[DD-PBE0 on HSE06 geometries] cubic diamond (carbon), magnesium at a substitutional site paired with aluminum at a substitutional site, charge 0, spin 1/2, about Cs symmetry, nucleus: C with 4 C at 1.53 to 1.55 Å, 2.43 Å from the atom with the most spin, mean of 4 alike: isotropic ¹³C hyperfine coupling a = 10.1 MHz, axial ¹³C hyperfine coupling b (A∥ = a + 2b) = 3.02 MHz, net spin on the atom (in its Voronoi cell) = 0.020 electrons
[PBEsol on HSE06 geometries] 4H-SiC (P63mc), Tc on Si's site, 4H polytype, charge +1, spin 1, on the quasi-cubic site of Si, about C3v symmetry, nucleus: C with 4 Si at 1.89 to 1.92 Å, 3.08 Å from the atom with the most spin: isotropic ¹³C hyperfine coupling a = -0.74 MHz, axial ¹³C hyperfine coupling b (A∥ = a + 2b) = 0.55 MHz, net spin on the atom (in its Voronoi cell) = -0.003 electrons